First-principles data

ZrSnS3Te (P3m1) was studied in LDA, where its volume per atom equals 23.4 Å³ per atom.
monoclinic CoAgCu2 (P2) was studied in MACE-MPA-0 (machine-learned potential), where its lowest Γ-point phonon frequency excluding acoustic modes (imaginary reported as negative) equals 67.08 1/cm.